Computed values

initially bare Ru(0001), then modified (added S: 1.3 per nm²), recoil ejection of S from the surface, kick along the outward normal to the S atom, which has 3 S-Ru bonds to the surface and is outermost, 0.76 nm² cell at 0 K, one trajectory after a recoil of 6.482 eV
functional: r2SCAN molecular dynamics
magnetisation integrated within the S's atomic spheres at t = 8.76 fs: 0.00 Bohr magnetons
magnetisation integrated within the S's atomic spheres at t = 19.39 fs: 0.00 Bohr magnetons
magnetisation integrated within the S's atomic spheres at t = 33.94 fs: 0.69 Bohr magnetons
magnetisation integrated within the S's atomic spheres at t = 51.18 fs: 0.85 Bohr magnetons
magnetisation integrated within the S's atomic spheres at t = 80.8 fs: 1.02 Bohr magnetons